Formula; Symmetry; System; Method; Result
Ca3Zn4; #71; (010) face, 4.4 Å thick film; TM; work function 3.1 eV
WFe4Zn; F-43m; -; r2SCAN; "density of states within about 0.4 eV of the Fermi energy 0.594 states/eV per atom; degree of spin polarisation around EF 17.98 %; largest atomic spin magnetic moment 2.348 Bohr magnetons"